DFT results

a-InGaZnO4 obtained at a quenching rate of 270 K ps⁻¹, Ga atom (bonded to 4 O at 1.81 to 1.86 Å), quenched, defect-free, sample ID 7 by r²SCAN (remark: such values missed their lab check; a learned potential made the glass) → ⁷¹Ga quadrupole coupling C_Q (eQV_zz/h) 12.0 MHz, η (EFG) 0.59